1. Ga2Pd3La in P6/mmm: r2SCAN meta-GGA formation energy from the elements -0.84 eV atom⁻¹
2. Mg3ZnSe4 in Pm-3m: HSEsol formation energy from the elements -1.21 eV atom⁻¹
3. HgSO4 in C2: r²SCANh formation energy from the elements -1.11 eV atom⁻¹ [expt.: HgSO4 (Pmn21): formation enthalpy -704.17 kJ/mol (298 K)]
4. MgCsSb in P213: r2SCAN meta-GGA formation energy from the elements -0.59 eV atom⁻¹
5. ReNiO4 in Cmmm: GGA-PBE formation energy from the elements -1.27 eV atom⁻¹
6. CaF2·5H2O in P1: r²SCAN+D3 formation energy from the elements -1.56 eV atom⁻¹
7. Sr3I6Br2 in C2/m: HSE06 hybrid DFT formation energy from the elements -1.65 eV atom⁻¹
8. thortveitite-type Y2Si2O7: GGA-PBE formation energy from the elements -3.22 eV atom⁻¹
9. Pb2Pt in I4/mmm: r2SCAN meta-GGA formation energy from the elements -0.14 eV atom⁻¹
10. BaP3 in P21/c: r²SCAN+rVV10 formation energy from the elements -0.84 eV atom⁻¹
11. Sr2InTaO6 in R32: r2SCAN meta-GGA formation energy from the elements -2.94 eV atom⁻¹
12. ZnMn3C in Pm-3m: r2SCAN meta-GGA formation energy from the elements -0.12 eV atom⁻¹
13. MoNaCs2F6 in Fm-3m: r²SCAN+U formation energy from the elements -3.03 eV atom⁻¹
14. HClO in R-3: r²SCAN+D4 formation energy from the elements -0.40 eV atom⁻¹
15. Fe4ScAs2 in P42/mnm: r2SCAN meta-GGA formation energy from the elements -0.38 eV atom⁻¹
16. SiPS2 in P2/m: r²SCAN+rVV10 formation energy from the elements -0.51 eV atom⁻¹